crystal, space group, system, functional, remark, result
gas-phase ion-pair formation e⁻ + NbCl4(SMe) → NbCl3(SMe)⁺ + Cl⁻ + e⁻, -, -, r²SCAN-D4//ωB97X-D3(BJ), not checked against measurements, thermochemical threshold at 0 K 6.88 eV
alpha-gallium mononitride, -, "interstitial platinum atom, net spin 1 μB at charge +1 and 0 μB at charge 0", r²SCAN, -, generalised configuration coordinate offset ΔQ between the +1 and 0 charge states 1.46 amu^½ Å; maximum ionic displacement between the +1 and 0 charge states 0.11 Å
antipolar o-HfO2 (Pbca) with Ti substituted at 9.38% of the cation sites, -, "stress-free, one quasi-random Hf29Ti3O64 cell", r²SCAN, not checked against measurements, minimum pseudocubic lattice parameter 4.977 Å; second-longest pseudocubic lattice parameter 5.041 Å; longest edge of the pseudocubic cell 5.206 Å
a-In–Ga–Zn–O with cation ratio In:Ga:Zn = 1:1:2, -, "Ga atom (bonded to 4 O; 3.16 Å from the defect) at interstitial H (charge +1; as a hydroxyl; nearest metals Ga at 2.4 Å, Zn at 2.6 Å, Zn at 2.8 Å, Ga at 2.8 Å and In at 3.0 Å)", r²SCAN, "not checked against measurements; a learned potential made the glass; without the cell's charged background, about 0.2 eV higher per unit of positive charge; with the core hole its sign may differ", "initial-state gallium 1s core-electron binding energy minus its mean value in the film without defects -0.30 eV; ΔE_B(Ga 1s, initial state) with respect to the same site in the defect-free cell 0.18 eV"
"dissociative attachment (e + WF → W + F⁻, gas phase)", -, -, CCSD(T)//ωB97X-D3(BJ), not checked against measurements; a ground state's spin is unsure, thermochemical threshold at 0 K 2.00 eV
aluminium nitride (AlN), F-43m, "laterally shifted antiphase boundary on (110), after sliding sideways from the ideal structure, repeated every 30 Å", r²SCAN, not checked against measurements; a shift away from the gap comes only from the repetition, calculated decrease in band gap 0.127 eV; ΔE_v relative to the perfect crystal 0.199 eV; conduction band offset relative to the perfect crystal (positive upward) 0.072 eV
anatase TiO2 with 1 Bi for Ti and 1 F for O in 8 formula units, -, "lowest arrangement found, stress-free", r²SCAN+rVV10, this method missed its lab check; these methods wrongly put other TiO2 phases below rutile, total energy with respect to the rutile phase -39.8 meV per formula unit
subsurface interstitial P under the Ru(0001) surface, -, "1.7 P atoms/nm², most stable site 2.15 to 4.3 Å deep", rev-vdW-DF2, -, largest atomic displacement in the host lattice 0.56 Å; strain energy in the host matrix 4.08 eV
the reaction Ta(CH3)2* + H* → Ta(CH3)* + CH4* on Al-terminated Al3Ta(110), -, -, harmonic transition-state theory on RPBE//rev-vdW-DF2, a lower minimum lies just before the saddle, base-10 logarithm of the per-site forward rate constant in s⁻¹ at 200 °C and unit coverages 4.6; base-10 logarithm of the per-site forward rate constant in s⁻¹ at 300 °C and unit coverages 6.0; base-10 logarithm of the per-site forward rate constant in s⁻¹ at 400 °C and unit coverages 6.9
"dehydrated amorphous SiO2 with strained, exposed Si sites and 1.4 free OH/nm²", -, "surface Si atom (bonded to 4 O, and to N of the adsorbate; 1.4 Å below the adsorbate-free surface's top heavy atom) beside intact adsorbed SiMe3(NEt2), coverage 0.69 per nm²", r²SCAN ΔSCF on r²SCAN+rVV10 geometries, "its lab check passed, but had no case like this; one small patch, and a learned potential made the glass; the surface is metastable, as it has a lower form", "Si 2p3/2 BE (vs. E_vac of the adsorbate-free surface, one-point calibration to experiment) 109.11 eV; silicon 2p3/2 core-electron binding energy shift (ΔCEBE) from the same level in the substrate 0.30 eV; initial-state term of ΔE_B(Si 2p3/2) relative to the substrate line 0.77 eV; ΔBE_final(Si 2p3/2) vs. substrate peak -0.47 eV"
the gas-phase dissociation HfCl2Br → HfCl2 + Br, -, -, PBE0-D3(BJ)//ωB97X-D3(BJ), not checked against measurements, BDE at 0 K 4.57 eV
monoclinic hafnium(IV) oxide, P2_1/c, "sodium incorporated on the hafnium sublattice, charge -2, spin 1/2, about C1 symmetry, nucleus: Hf with 7 O at 1.94 to 2.28 Å, 2.1 Å from the atom with the most spin", HSE, this charge is never the stable one; the isotropic part lacks core polarization, isotropic hyperfine coupling constant of ¹⁷⁷Hf -20.9 MHz; axial hyperfine constant b of hafnium-177 with A∥ = a + 2b 1.44 MHz
wurtzite AlN with zirconium substituted on 6.25% of cation sites and a compensating cation-vacancy concentration of 2.08% of cation sites, -, "stress-free, one quasi-random Al44Zr3N48 cell, uniform polarization reversal through the layered hexagonal structure", r²SCAN+rVV10, this method missed its lab check; real films switch at far lower fields, "intrinsic E_c from the steepest slope of the path (forward) 23.7 MV/cm; E_c,int from the path's maximum slope, backward direction 23.8 MV/cm"
interstitial H in amorphous In-Zn oxide (In:Zn = 1:3), -, mean over samples, HSE06 (relaxed in HSE06), a learned potential made the glass; not checked against measurements; the RPA puts such levels lower in energy, "+1/-1 charge-state transition level measured downward from the CBM (each charge at its preferred site, non-hydride configurations excluded at -1) -1.17 eV"
amorphous Ta2O5 with 4.7 OH per 100 Å² of surface, -, "reaction MoCl5 → MoCl4* + Cl* at a full inhibitor layer of acetic acid (bound by AcOH + OH* → C2H3O2* + H2O; 3.9 per nm²), less one molecule per cell,, 1.27 nm² cell, gas at 10 Pa", transition-state theory on optB88-vdW//r²SCAN+rVV10, "not checked against measurements; in the adsorbed product the ligand only bridges to the surface; one patch of a glass that a learned potential made; the product can fall back, so it assumes a further step that takes 1 s; the slab has a lower form; with estimated vibrations", "log10 of the net turnover frequency in s⁻¹ at 250 °C, neglecting competing reactions -7.1; log10 of the net turnover frequency in s⁻¹ at 400 °C, neglecting competing reactions -5.9; log10 of the net turnover frequency in s⁻¹ at 550 °C, neglecting competing reactions -7.0"
bare Cu(111), -, "reaction [C4H9S]* + Ru(tmm)(CO)3 → [C4H9S]Ru(tmm)(CO)2* + CO (Ru(tmm)(CO)3 = tricarbonyl(trimethylenemethane)ruthenium) at a full inhibitor layer of butanethiol (bound by BuSH → C4H9S* + ½ H2; 6.1 per nm²), 1.48 nm² cell, gas at 10 Pa", transition-state theory on r²SCAN+rVV10, "not checked against measurements; from a constrained structure, not a true saddle; the final products' energy is unknown; with estimated vibrations", "log10 of the net turnover frequency in s⁻¹ at 150 °C, neglecting competing reactions -87.0; log10 of the net turnover frequency in s⁻¹ at 250 °C, neglecting competing reactions -70.5; log10 of the net turnover frequency in s⁻¹ at 350 °C, neglecting competing reactions -59.3"
AlCpI adsorbed on Al/Ir-terminated IrAl(110), -, -, RPBE//rev-vdW-DF2, the same calculation in rev-vdW-DF2 missed its lab check, "energy of formation from Al(s), CH4(g), HI(g) and H2(g) 3.74 eV"
Si3Ge (P-4m2) with Sb on 4.17% of the Si sites (1.5×10²¹ cm⁻³), -, "ordered alloy, periodic array of neutral dopants, site beside 2 Si and 2 Ge, at the undoped r2SCAN lattice, site symmetry mm2, no spin-orbit coupling", HSE06 on r²SCAN geometries, "this method missed its lab check; another form is close in energy, and other methods may prefer it; the sampled k-points may miss some valleys", "m*_opt (undoped host + jellium, same electron concentration) 0.438 m0; intraband plasma frequency of the pure host at equal electron doping with a homogeneous neutralizing background 2.18 eV"
the gas-phase addition MoO2Cl2 + HI → MoO(OH)Cl2I, -, -, ωB97X-D3(BJ), -, molar reaction entropy Δ_rS at T = 298 K and p = 1 bar -135.7 J/(mol K); ZPE contribution to the enthalpy of reaction 15.0 kJ mol⁻¹
Li interstitial defect in hydrogenated a-C with 36 at.% H, -, mean over cells' lowest sites, r²SCAN+rVV10 on r²SCAN geometries, not checked against measurements; the glass is a bond-switching model; charge or spin leaves the guest in some cells, charge-state transition level (+/0) referenced to the VBM 1.06 eV
bond scission in SiClF2* yielding SiClF* + F* on hexagonal MoSi2(10-11) terminated by Si atoms, -, -, rev-vdW-DF2, not checked against measurements, "surface reaction energy ΔE, each adsorbate in its own cell -0.14 eV"
gaseous ZnEtI, -, name: ethyliodozinc, ωB97M-V without VV10//ωB97X-D3(BJ), not checked against measurements, mean static electronic polarisability 13.2 Å³
CH2NH2/θ-CuAl2(001) (Al-terminated), -, -, r²SCAN+rVV10//rev-vdW-DF2, the same calculation in rev-vdW-DF2 missed its lab check, "ΔE_f (vs. CH4(g), NH3(g), H2(g)) 0.39 eV"
"freestanding (001)-oriented Hf0.5Zr0.5O2 thin film 6 cation layers thick, cut from the ferroelectric orthorhombic Pca2_1 phase", -, "polar axis c, Hf and Zr in alternate planes, with 1 × (F⁻ added on the positive face and O replaced by F on the negative face) per 26 Å² cell", HSE06 on r²SCAN+rVV10 geometries, not checked against measurements; the k-mesh can miss a band edge, ionisation energy of the positively polarised face 7.21 eV; E_vac − E_VBM at the negative polar surface 8.10 eV; electron affinity (positive polarization face) 2.28 eV; depth of the conduction band minimum below the vacuum level of the negative polar face 3.17 eV; calculated energy gap (counting any surface states) 4.93 eV